Simulation summary

Compound  Space group  System  Theory  D(E) averaged from about 0.2 eV below to about 0.2 eV above E_F [states/eV per atom]  Average v_F [10⁵ m/s]
hexagonal TiMoN2  P-6m2  in the HfMoN2 lattice  WC  0.678  2.375